Simulation summary

wurtzite GaN, Be substituting for Ga, charge 0, spin 1/2, about C3v symmetry, nucleus: Ga with 4 N at 1.93 to 1.95 Å, 1.94 Å from the atom with the most spin, mean of 3 alike by HSE06 (remark: the isotropic part lacks core polarization) => gallium-69 contact hyperfine constant -95.6 MHz, b(⁶⁹Ga) (axial hf term, A∥ = a + 2b) -0.58 MHz